Simulation summary

Formula, Space group, Theory, Remark, Magnetization M [μ_B/atom]
rock-salt ScN, -, r²SCAN, -, 0.0
Hf2Si, I4/mcm, r²SCAN, -, 0.0
Mg₂GeSiN₄, "Pmn2₁, orthorhombic", r²SCAN+rVV10, -, 0.0
YZr₃Al₈, "R3m, rhombohedral", r²SCAN, the magnetic order is undecided, 0.0
Ba3RuO6, P21/c, r²SCAN, the magnetic order is undecided, 0.2
Sc6SiS5, C2/m, r²SCAN, -, 0.0
La2Mn3CuGe4, P-4m2, r²SCAN, the magnetic order is undecided, 0.0
Al₄TiO₈, "C2/m, monoclinic", r²SCAN, -, 0.0
NaBaP₃O₉, "P1̄, triclinic", r²SCAN+rVV10, -, 0.0
Ba₃P₂Se₈, "P2₁/c, monoclinic", r²SCAN+rVV10, -, 0.0
W2Si, Fddd, GGA-PBEsol, -, 0.0
BaSr₂Ti₂O₇, "I4/mmm, tetragonal", r²SCAN, -, 0.0